Calculations on the TS for gas-phase activation of SiH4 by Mo(CH2CHCHCH2)2 via oxidative addition to form MoH(CH2CHCHCH2)2(SiH3) (triplet pathway) with ωB97X-D3(BJ) yield a magnitude of ν_imag of 104 cm^-1, a sum of Hirshfeld charges on the atoms of the first reactant of 0.04 e and an excess of spin-up over spin-down electrons on the first reactant's atoms of 1.83. With r²SCAN on r²SCAN+rVV10 geometries, we obtain for a slab model of the tetragonal ZrO2 (100) surface (P42/nmc, free-standing, 5 cation layers) (indices defined for lattice constants 3.6, 3.6, 5.2 Å, nothing adsorbed) (remark: not checked against measurements; it may have no barrier to the lower form; only metastable) a surface formation energy (mean of both faces) of 1.62 J m-2, a ΔE vs. bulk monoclinic (P21/c) of 835.7 meV per cation and an absolute vacuum-level difference between the two surfaces of 0.00 eV. Calculations on the band of the wag of NH2 bonded to Hf (mixed with the bend of NH bonded to Hf and Si; one mode per cell) at the reacting site after the step N-H* + N-Hf(NH2)3* → (N)2Hf(NH2)2* + NH3 (earlier: HfCl4 binds at N-H and loses Cl as HCl, then NH3 replaces the grafted group's Cl with NH2, releasing HCl (three times)) on β-Si3N4(0001) with 6.0 NH2/nm² and 6.0 NH/nm² (1.5 nm² per periodic cell) with rev-vdW-DF2 (remark: such values missed their lab check in r2SCAN+rVV10; the product may have lower forms; less sure, as it couples to atoms that were held) yield a harmonic vibrational frequency of 432 cm^-1. With PBEsol on rescaled r²SCAN geometries, we obtain for Br trapped at a vacancy of Si in iridium monosilicide in Pnma (Br coordination: 6 Ir + 4 Si, incl. E_f of the Si vacancy, μ_Br from Br2(g), μ_Si from elemental Si) (remark: not checked against measurements) a solution energy without ZPE correction of 3.89 eV and a dissolution energy with r2SCAN zero-point correction of 3.92 eV. Calculations on the aqueous cleavage of the Si-Ge bond of SiH2(GeH3)-GeH3 (a cluster model of SiGe) by OH⁻ (4 further explicit waters, etchant at 1 mol/L, associative path) with ωB97M-V/C-PCM//B3LYP-D4 (remark: this method missed its lab check; the change with temperature is unreliable; ωB97M-V's barriers for Ge and SiGe are far above those from measured etch rates) yield a log10 of the per-bond transition state theory rate in s⁻¹ at 80 °C in 1 M etchant of 4.4. Calculations on NaCl-type AlN with 12.5% Ga and 12.5% Lu substitution on the cation sublattice (fully relaxed, single Al36Ga6Lu6N48 SQS) with HSE06 on r²SCAN+rVV10 geometries (remark: not checked against measurements) yield a valence band offset relative to the wurtzite phase (anion-aligned) of 0.87 eV and a lowest unoccupied level relative to that of the wurtzite phase, aligned at the anions of 0.29 eV. Calculations on a Zn atom (with a share of the trapped electrons; neighbours O at 1.94, 1.99 and 2.01 Å; nearest metal In at 2.61 Å; 2.53 Å from the defect) at an O vacancy holding one H (charge -1; as H on metal; the missing O was bonded to 1 Ga and 2 Zn; nearest metals Ga at 1.8 Å, Zn at 1.9 Å, Zn at 2.5 Å, Ga at 2.9 Å and Zn at 3.4 Å) in amorphous In-Ga-Zn oxide (In:Ga:Zn = 1:3:6) with r²SCAN ΔSCF (remark: not checked against measurements; a learned potential made the glass; it may ionize in a larger cell; metals trap two of the electrons, and in HSE06 such forms are almost never as stable as charge +1; without the cell's charged background, about 0.2 eV higher per unit of positive charge) yield a Zn 2p binding energy relative to the average for zinc in the defect-free film of -0.21 eV. With optB88-vdW//rev-vdW-DF2, we obtain for the reaction SiH4* + I* → SiH3* + HI* on Mo/Si-terminated tetragonal MoSi2(110) (remark: not checked against measurements) a ΔrE for separately adsorbed species of 1.21 eV. Calculations on substitutional palladium on the nitrogen site in TiTaN2 in I41/amd (ordered alloy) with r²SCAN (remark: not checked against measurements) yield a defect formation energy of dissolved Pd, chemical potentials set by bulk Pd and N2 of 6.02 eV. Calculations on vanadium (V, which isn't a vacancy) on Hf's site in monoclinic HfO2 in P21/c (charge -1, spin 1, about C1 symmetry, nucleus: O with 3 Hf at 2.12 to 2.22 Å and 1 V at 2.15 Å, 2.15 Å from the atom with the most spin) with r²SCAN on HSE06 geometries (remark: in a test radical the isotropic part was over 25% off the all-electron value) yield an a_iso(¹⁷O) of 0.45 MHz and an anisotropic ¹⁷O hyperfine coupling constant b (A∥ = a + 2b) of -1.28 MHz. With ωB97M-V/SMD//B3LYP-D4, we obtain for H3PO4-mediated hydrolytic B-O cleavage of B(OH)F-OSi(OH)3 (a cluster representing borosilicate glass) in water (3 additional explicit water molecules, 1 M etchant, associative mechanism, second alternative to the lowest pathway found) (remark: this method missed its lab check) an activation free energy at 25 °C (largest rise from the reactants or any earlier minimum) of 58.7 kJ mol⁻¹. Calculations on an O atom (bonded to 3 In; 3.15 Å from the defect) at an O vacancy (charge 0; the missing O was bonded to 2 In and 2 Zn; nearest metals In at 1.6 Å, Zn at 1.9 Å, In at 2.2 Å, Zn at 2.7 Å and In at 3.8 Å) in indium zinc oxide (amorphous, 5 In per 1 Zn) with r²SCAN (remark: not checked against measurements; a learned potential made the glass; it may ionize in a larger cell; with the core hole its sign may differ) yield an initial-state contribution to the O 1s binding energy shift from the average over O atoms in the defect-free film of -0.26 eV and a ΔEB(O 1s, initial state) with respect to the same site in the defect-free cell of 0.23 eV. With rev-vdW-DF2, we obtain for a lone sodium adatom on otherwise adsorbate-free β-Mo2N(001) (remark: the same calculation in r2SCAN+rVV10 missed its lab check on barriers) an adatom migration barrier for hopping in the most favorable direction of 0.127 eV. With binary-encounter-Bethe (BEB) theory on G0W0 levels//ωB97X-D3(BJ), we obtain for gaseous Ga(OMe)3 (name: trimethoxogallium) (remark: not checked against measurements) a k_ion (Maxwellian electrons, kBT = 2 eV) of 2.8e-16 m³/s, a k_ion (Maxwellian electrons, kBT = 3 eV) of 2.6e-15 m³/s, a k_ion (Maxwellian electrons, kBT = 5 eV) of 1.9e-14 m³/s and a k_ion (Maxwellian electrons, kBT = 10 eV) of 1.1e-13 m³/s. With r²SCAN, we obtain for dissolved Os in hafnium diboride in P6/mmm (element-rich limits at μi = μi(pure element) or where a vacancy formation energy reaches zero, other compounds neglected) (remark: not checked against measurements; may not be converged with the cell's size; this route is in doubt) an activation energy for interstitial diffusion at equilibrium under Hf-rich conditions, referenced to the most stable site of 8.58 eV and an activation energy for interstitial diffusion at equilibrium under B-rich conditions, referenced to the most stable site of 11.60 eV. With BEEF-vdW on rev-vdW-DF2 geometries, we obtain for an ordered monolayer of the sulfonic acid C12H26O3S (R-SO3H → RSO3* + ½ H2, R = dodecyl) on clean nickel (111) surface (1-molecule cell, 3.21 molecules/nm²) (remark: not checked against measurements; uncertain by about 0.2 μB) a Δμ_spin of the ferromagnetic slab (coated − uncoated) of 0.2 μB per molecule. Calculations on an ordered monolayer of the sulfonic acid C6H6O3S (R-SO3H → RSO3* + H*, R = phenyl, H* on a surface anion) on bare TiO2(110) in the rutile structure (2-molecule cell, 3.49 molecules/nm²) with r²SCAN+rVV10 on rev-vdW-DF2 geometries (remark: not checked against measurements; sensitive to the slab's thickness) yield an energy change per molecule on reaction of the gas with the uncoated surface (negative if energy is released) of -2.44 eV. With rev-vdW-DF2, we obtain for the cleavage reaction N2H4(a) → 2 NH2(a) on the N(CH3)2-covered Mo(110) facet (4.5 N(CH3)2 per square nanometre) (slab cell with a surface area of 1.12 nm²) (remark: this method missed its lab check on clean surfaces' barriers; the barrier may be too high, as the path starts above the reactants' lowest state; the layer rearranges into a higher form than its reference, and a lower one may exist; any barrier to entering the layer is left out) a transition-state energy relative to the gas-phase reactant of 0.14 eV. With r²SCAN, we obtain for boron arsenide in F-43m (tensile axis ∥ [210], all other σij = 0) a length of the most stretched B–As bond at 12.5% tensile strain of 2.204 Å, a length of the most stretched B–As bond at 15% tensile strain of 2.235 Å, a length of the most stretched B–As bond at 17.5% tensile strain of 2.267 Å, a length of the most stretched B–As bond at 20% tensile strain of 2.299 Å, a length of the most stretched B–As bond at 22.5% tensile strain of 2.332 Å and a length of the most stretched B–As bond at 25% tensile strain of 2.365 Å. Calculations on CO-for-S substitution in a free-standing octahedral (1T) SnS2 monolayer with r²SCAN+rVV10 (remark: the same atoms are lower as another defect; such values missed their lab check) yield a trap level Et − Ev (2+/+) of -0.31 eV, a trap depth Ec − Et (2+/+) of 2.27 eV and a CTL (+2/+1) w.r.t. vacuum of -7.43 eV. Calculations on a surface O atom (bonded to H and 2 Al, and to La of the adsorbate; donating 2 H bonds to O; 0.1 Å above the adsorbate-free surface's top heavy atom) beside intact adsorbed LaCp3 on hydroxyl-terminated α-Al2O3(0001) at a bridging OH coverage of 15.3 nm⁻² (adsorbed at a surface density of 0.73 × 10¹⁴ per cm²) with r²SCAN+rVV10 yield a bond distance R(O–H) of 0.98 Å, a smallest bond length d(O–Al) of 1.86 Å, a maximum O–Al bond length of 2.05 Å, a distance from surface O to the bonded La atom of the adsorbate of 3.05 Å and a closest H···O contact among donated hydrogen bonds of 2.10 Å. Calculations on atomic Cl adsorbed on Si-terminated tetragonal WSi2(112) precovered with 12.9 O per nm² (1.24 nm² cell) with r²SCAN+rVV10//rev-vdW-DF2 (remark: the same calculation in rev-vdW-DF2 missed its lab check on clean surfaces; the surface itself rearranges; may include a further rebuilding of the surface) yield an Ead (negative = bound) of -3.83 eV and a shift in adsorption energy vs. the clean surface (positive if weaker) of 0.10 eV. Calculations on the oxidation of GeH(SiH3)2–SiH3 (SiGe model cluster) at the Ge–Si bond by CH3COOOH(aq) (+3 explicit H2O, 1 M etchant, 1-step oxidation) with LC-ωPBE-D3(BJ)/SMD//B3LYP-D4 (remark: this method missed its lab check; the change with temperature is unreliable; ωB97M-V's barriers for Ge and SiGe are far above those from measured etch rates) yield a log10 of the per-bond transition state theory rate in s⁻¹ at 80 °C in 1 M etchant of -6.8. Calculations on the recoil ejection of Mg from the surface of MgO(100) after 11.4 per nm² O-to-2 F replacements on the bare surface (primary knock-on atom Mg, 0.45 Å deeper than the outermost atom, 5 Mg–F bonds to the slab, directed along the normal toward vacuum, 1.41 nm² cell, 0 K) with HSE06 on r²SCAN geometries (remark: not checked against measurements) yield a single-point removal energy of neutral Mg with no geometry optimization of 14.74 eV. With HSE06 on r²SCAN+rVV10 geometries, we obtain for a free-standing Hf0.5Zr0.5O2 slab (parent phase: polar orthorhombic Pca21, orientation: (001), cation layers: 8) (P ∥ c, alternating Hf/Zr planes, 1 × (OH⁻ on the P+ face, H⁺ on the P− face) adsorbed per 26 Å²) (remark: not checked against measurements; rough, as the bare film leaves this phase) a H2O uptake energy of the bare film, normalised to the number of charge pairs placed on its faces (negative if favourable) of -0.175 eV. Calculations on SiH2Cl2* dissociation into SiH2Cl* and Cl* on Si-terminated NiSi2(111) with 15.6 preadsorbed Ni atoms per nm² (slab cell with a surface area of 1.15 nm²) with optB88-vdW//rev-vdW-DF2 (remark: not checked against measurements; an adsorbed state may be short-lived; it may split as it lands) yield a ΔrE for separately adsorbed species of -0.03 eV. Calculations on the rupture of the Si–N linkage upon OH⁻ attack on Si(OH)3–NHSiF3 (a molecular model of silicon nitride) in aqueous media (associative attack at 1 molar etchant, with 3 more water molecules included explicitly) with r²SCAN-D4/SMD//B3LYP-D4 (remark: this method missed its lab check; the change with temperature is unreliable; ωB97M-V's Si-N barriers are far below those from measured etch rates) yield a log10 of the per-bond transition state theory rate in s⁻¹ at 80 °C in 1 M etchant of 3.4. Calculations on layer-doped t-HfO2 (P42/nmc, La cation fraction 12.5%, adjacent cation planes parallel to the polar phase's ac plane filled in succession, charge compensated by vacancies on 3.12% of the O sublattice) (Hf28La4O62 supercell, zero stress) with r²SCAN+rVV10 (remark: the tetragonal cell is distorted, and is tetragonal only on average) yield an average volume per cation of 34.13 Å3. Calculations on Sc on Si's site at the C core of the 30° Shockley partial in silicon carbide in F-43m (Burgers vector 1/6⟨112⟩, line along ⟨110⟩, glide plane (111), core structure: glide set, with its core atoms paired along the line, one defect per 12.3 Å of line) with r²SCAN (remark: this method missed its lab check in Si) yield a defect–dislocation binding energy at EF = EV + 0.49 eV, positive for attraction of 1.50 eV and a defect–dislocation binding energy at EF = EV + 1.72 eV, positive for attraction of 1.23 eV. With ωB97X-D3(BJ), we obtain for the SiHCl3 + SiF4 → SiHCl2F + SiClF3 TS (ligand exchange, gas phase) (along the singlet reaction coordinate) an interatomic distance R(Si-Cl) of the incipient bond of 2.17 Å and a Mayer bond order (MBO) of the Si–Cl bond being formed of 0.83. Calculations on a Ga atom (bonded to 4 O; 3.59 Å from the defect) at an O vacancy holding two H (charge +2; as one H on metal and a hydroxyl; the missing O was bonded to 2 Ga and 1 Zn; nearest metals Ga at 1.8 Å, Ga at 1.9 Å, Zn at 3.2 Å, Ga at 3.4 Å and Ga at 3.5 Å) in gallium zinc oxide (amorphous, 2 Ga per 1 Zn) with r²SCAN (remark: not checked against measurements; a learned potential made the glass; without the cell's charged background, about 0.2 eV higher per unit of positive charge; with the core hole its sign may differ) yield an initial-state contribution to the Ga 1s binding energy shift from the average over Ga atoms in the defect-free film of -0.20 eV and a ΔEB(Ga 1s, initial state) with respect to the same site in the defect-free cell of -0.05 eV. With rev-vdW-DF2, we obtain for adsorbed SiI3N(CH3)2 on the silicon-terminated (210) surface of HfSi (indexed with b < c < a) (remark: an adsorbate has partly split; some starts fell apart, so it may be short-lived) an adsorption zero-point energy difference, adsorbed minus free state of -0.02 eV, a Bader charge on the adsorbate (net) of -0.89 e, an adsorption-induced work function change at a coverage of one adsorbate per 1.07 nm² of -0.42 eV and a harmonic ν_max of the adsorbate of 3022 cm^-1.